Task: estimate the r2SCAN + spin-orbit coupling result for conduction-band electrons in barium platinum sulfide (BaPtS₂) (Cmcm) (remark: The undoped crystal's own electrons and holes change the coefficient by 10 μV/K or more up to 10¹⁸ per cm³ at 300 K, up to 10²⁰ at 600 K and up to 10²⁰ at 900 K, and the second set's often at heavier doping and lower temperature too. Those values hang on the gap, and on giving electrons and holes the same relaxation time. r2SCAN usually makes a gap too narrow. HSE06 gives these bands a gap of 0.92 eV).
Answer: thermopower S with 1e+18 carriers/cm³ at 300 K -175 μV K⁻¹, thermopower S with 1e+19 carriers/cm³ at 300 K -283 μV K⁻¹, thermopower S with 1e+20 carriers/cm³ at 300 K -167 μV K⁻¹ and thermopower S with 1e+21 carriers/cm³ at 300 K -73 μV K⁻¹

Task: estimate the HSE06 + spin-orbit coupling result for p-type transport in marcasite-type RuSb₂ (Pnnm).
Answer: thermopower S with 1e+18 carriers/cm³ at 300 K 445 μV K⁻¹, thermopower S with 1e+19 carriers/cm³ at 300 K 254 μV K⁻¹, thermopower S with 1e+20 carriers/cm³ at 300 K 129 μV K⁻¹ and thermopower S with 1e+21 carriers/cm³ at 300 K 61 μV K⁻¹

Task: estimate the r2SCAN + spin-orbit coupling result for p-type transport in calcium tin selenide (CaSn₅Se₆) (C2/m) (remark: The undoped crystal's own electrons and holes change the coefficient by 10 μV/K or more up to 10¹⁹ per cm³ at 600 K and up to 10¹⁹ at 900 K, and the second set's often at heavier doping and lower temperature too. Those values hang on the gap, and on giving electrons and holes the same relaxation time. r2SCAN usually makes a gap too narrow. HSE06 gives these bands a gap of 0.35 eV).
Answer: thermopower S with 1e+18 carriers/cm³ at 300 K 300 μV K⁻¹, thermopower S with 1e+19 carriers/cm³ at 300 K 170 μV K⁻¹, thermopower S with 1e+20 carriers/cm³ at 300 K 89 μV K⁻¹ and thermopower S with 1e+21 carriers/cm³ at 300 K 33 μV K⁻¹

Task: estimate the r2SCAN + spin-orbit coupling result for holes in La4Ga2O9 (P21/c) (remark: The holes are so heavy that they may hop rather than move in bands, which the calculation assumes).
Answer: thermopower S with 1e+18 carriers/cm³ at 300 K 763 μV K⁻¹, thermopower S with 1e+19 carriers/cm³ at 300 K 565 μV K⁻¹, thermopower S with 1e+20 carriers/cm³ at 300 K 367 μV K⁻¹ and thermopower S with 1e+21 carriers/cm³ at 300 K 174 μV K⁻¹

Task: estimate the HSE06 + spin-orbit coupling result for p-type transport in titanium rhodium arsenide (TiRhAs) (F4̄3m).
Answer: thermopower S with 1e+18 carriers/cm³ at 300 K 557 μV K⁻¹, thermopower S with 1e+19 carriers/cm³ at 300 K 361 μV K⁻¹, thermopower S with 1e+20 carriers/cm³ at 300 K 182 μV K⁻¹ and thermopower S with 1e+21 carriers/cm³ at 300 K 70 μV K⁻¹

Q: What does r2SCAN + spin-orbit coupling give for conduction-band electrons in Bi₂Te₂Se (P2₁/m) (remark: The undoped crystal's own electrons and holes change the coefficient by 10 μV/K or more up to 10¹⁹ per cm³ at 300 K, up to 10²⁰ at 600 K and up to 10²⁰ at 900 K, and the second set's often at heavier doping and lower temperature too. Those values hang on the gap, and on giving electrons and holes the same relaxation time. r2SCAN usually makes a gap too narrow. HSE06 gives these bands a gap of 0.17 eV)?
A: The thermopower S with 1e+18 carriers/cm³ at 300 K is -140 μV K⁻¹, the thermopower S with 1e+19 carriers/cm³ at 300 K is -180 μV K⁻¹, the thermopower S with 1e+20 carriers/cm³ at 300 K is -124 μV K⁻¹ and the thermopower S with 1e+21 carriers/cm³ at 300 K is -24 μV K⁻¹.

Task: estimate the HSE06 + spin-orbit coupling result for electrons in GaAlSbAs (R3m).
Answer: thermopower S with 1e+18 carriers/cm³ at 300 K -113 μV K⁻¹ and thermopower S with 1e+19 carriers/cm³ at 300 K -49 μV K⁻¹

Q: What does r2SCAN + spin-orbit coupling give for holes in LiSrB3S6 (Cc)?
A: The thermopower S with 1e+18 carriers/cm³ at 300 K is 657 μV K⁻¹, the thermopower S with 1e+19 carriers/cm³ at 300 K is 458 μV K⁻¹, the thermopower S with 1e+20 carriers/cm³ at 300 K is 263 μV K⁻¹ and the thermopower S with 1e+21 carriers/cm³ at 300 K is 75 μV K⁻¹.

Task: estimate the HSE06 + spin-orbit coupling result for conduction-band electrons in MoO₂Cl₂·H₂O (Pmn2₁).
Answer: thermopower S with 1e+18 carriers/cm³ at 300 K -744 μV K⁻¹, thermopower S with 1e+19 carriers/cm³ at 300 K -546 μV K⁻¹, thermopower S with 1e+20 carriers/cm³ at 300 K -347 μV K⁻¹ and thermopower S with 1e+21 carriers/cm³ at 300 K -145 μV K⁻¹

Task: estimate the r2SCAN + spin-orbit coupling result for conduction-band electrons in Bi₄As₂S₃ (P3̄m1) (remark: The undoped crystal's own electrons and holes change the coefficient by 10 μV/K or more up to 10¹⁹ per cm³ at 300 K, up to 10¹⁹ at 600 K and up to 10²⁰ at 900 K, and the second set's often at heavier doping and lower temperature too. Those values, of which some even have their sign reversed, hang on the gap, and on giving electrons and holes the same relaxation time. r2SCAN usually makes a gap too narrow. HSE06 gives these bands a gap of 0.10 eV).
Answer: thermopower S with 1e+18 carriers/cm³ at 300 K 31 μV K⁻¹, thermopower S with 1e+19 carriers/cm³ at 300 K -76 μV K⁻¹ and thermopower S with 1e+20 carriers/cm³ at 300 K -51 μV K⁻¹

Q: What does r2SCAN + spin-orbit coupling give for conduction-band electrons in ordered Mg₀.₇₅Hg₀.₂₅S (Pmn2₁)?
A: The thermopower S with 1e+18 carriers/cm³ at 300 K is -340 μV K⁻¹, the thermopower S with 1e+19 carriers/cm³ at 300 K is -158 μV K⁻¹ and the thermopower S with 1e+20 carriers/cm³ at 300 K is -45 μV K⁻¹.

Task: estimate the HSE06 + spin-orbit coupling result for conduction-band electrons in TaSbO₄ (Pnna).
Answer: thermopower S with 1e+18 carriers/cm³ at 300 K -632 μV K⁻¹, thermopower S with 1e+19 carriers/cm³ at 300 K -434 μV K⁻¹, thermopower S with 1e+20 carriers/cm³ at 300 K -246 μV K⁻¹ and thermopower S with 1e+21 carriers/cm³ at 300 K -92 μV K⁻¹

Task: estimate the HSE06 + spin-orbit coupling result for p-type transport in Sr(AsF₆)F (P1̄).
Answer: thermopower S with 1e+18 carriers/cm³ at 300 K 701 μV K⁻¹, thermopower S with 1e+19 carriers/cm³ at 300 K 502 μV K⁻¹, thermopower S with 1e+20 carriers/cm³ at 300 K 302 μV K⁻¹ and thermopower S with 1e+21 carriers/cm³ at 300 K 82 μV K⁻¹

Q: What does HSE06 + spin-orbit coupling give for conduction-band electrons in AgNO₃ (R3m)?
A: The thermopower S with 1e+18 carriers/cm³ at 300 K is -511 μV K⁻¹, the thermopower S with 1e+19 carriers/cm³ at 300 K is -315 μV K⁻¹, the thermopower S with 1e+20 carriers/cm³ at 300 K is -138 μV K⁻¹ and the thermopower S with 1e+21 carriers/cm³ at 300 K is -40 μV K⁻¹.

Task: estimate the HSE06 + spin-orbit coupling result for conduction-band electrons in Sn₃TeSeS (P2₁/m).
Answer: thermopower S with 1e+18 carriers/cm³ at 300 K -334 μV K⁻¹, thermopower S with 1e+19 carriers/cm³ at 300 K -152 μV K⁻¹ and thermopower S with 1e+20 carriers/cm³ at 300 K -44 μV K⁻¹

Q: What does r2SCAN + spin-orbit coupling give for holes in LaScO2S (P4mm)?
A: The thermopower S with 1e+18 carriers/cm³ at 300 K is 521 μV K⁻¹, the thermopower S with 1e+19 carriers/cm³ at 300 K is 326 μV K⁻¹, the thermopower S with 1e+20 carriers/cm³ at 300 K is 157 μV K⁻¹ and the thermopower S with 1e+21 carriers/cm³ at 300 K is 70 μV K⁻¹.

Task: estimate the HSE06 + spin-orbit coupling result for conduction-band electrons in barium zinc fluoride (Ba₂Zn₇F₁₈) (P1̄).
Answer: thermopower S with 1e+18 carriers/cm³ at 300 K -402 μV K⁻¹, thermopower S with 1e+19 carriers/cm³ at 300 K -211 μV K⁻¹ and thermopower S with 1e+20 carriers/cm³ at 300 K -67 μV K⁻¹

Q: What does r2SCAN + spin-orbit coupling give for p-type transport in barium copper thorium sulfide (Ba₂Cu₂ThS₅) (C2/m) (remark: The undoped crystal's own electrons and holes change the coefficient by 10 μV/K or more up to 10¹⁸ per cm³ at 900 K, and the second set's often at heavier doping and lower temperature too. Those values hang on the gap, and on giving electrons and holes the same relaxation time. r2SCAN usually makes a gap too narrow. HSE06 gives these bands a gap of 1.72 eV)?
A: The thermopower S with 1e+18 carriers/cm³ at 300 K is 569 μV K⁻¹, the thermopower S with 1e+19 carriers/cm³ at 300 K is 374 μV K⁻¹, the thermopower S with 1e+20 carriers/cm³ at 300 K is 197 μV K⁻¹ and the thermopower S with 1e+21 carriers/cm³ at 300 K is 81 μV K⁻¹.

Task: estimate the HSE06 + spin-orbit coupling result for electrons in NaSCN·2H2O (C2/c).
Answer: thermopower S with 1e+18 carriers/cm³ at 300 K -439 μV K⁻¹, thermopower S with 1e+19 carriers/cm³ at 300 K -249 μV K⁻¹, thermopower S with 1e+20 carriers/cm³ at 300 K -94 μV K⁻¹ and thermopower S with 1e+21 carriers/cm³ at 300 K -48 μV K⁻¹

Task: estimate the r2SCAN + spin-orbit coupling result for conduction-band electrons in AgMoO₃F (P2₁/m).
Answer: thermopower S with 1e+18 carriers/cm³ at 300 K -627 μV K⁻¹, thermopower S with 1e+19 carriers/cm³ at 300 K -430 μV K⁻¹, thermopower S with 1e+20 carriers/cm³ at 300 K -246 μV K⁻¹ and thermopower S with 1e+21 carriers/cm³ at 300 K -135 μV K⁻¹

Q: What does HSE06 + spin-orbit coupling give for conduction-band electrons in Cd₃Se₂S (Cc)?
A: The thermopower S with 1e+18 carriers/cm³ at 300 K is -236 μV K⁻¹, the thermopower S with 1e+19 carriers/cm³ at 300 K is -84 μV K⁻¹ and the thermopower S with 1e+20 carriers/cm³ at 300 K is -23 μV K⁻¹.

Q: What does r2SCAN + spin-orbit coupling give for p-type transport in ordered AgAlTe₀.₅S₁.₅ (C2)?
A: The thermopower S with 1e+18 carriers/cm³ at 300 K is 704 μV K⁻¹, the thermopower S with 1e+19 carriers/cm³ at 300 K is 506 μV K⁻¹, the thermopower S with 1e+20 carriers/cm³ at 300 K is 313 μV K⁻¹ and the thermopower S with 1e+21 carriers/cm³ at 300 K is 142 μV K⁻¹.

Q: What does r2SCAN + spin-orbit coupling give for p-type transport in lanthanum magnesium tin sulfide (La₆MgSn₂S₁₄) (P3)?
A: The thermopower S with 1e+18 carriers/cm³ at 300 K is 482 μV K⁻¹, the thermopower S with 1e+19 carriers/cm³ at 300 K is 288 μV K⁻¹, the thermopower S with 1e+20 carriers/cm³ at 300 K is 130 μV K⁻¹ and the thermopower S with 1e+21 carriers/cm³ at 300 K is 43 μV K⁻¹.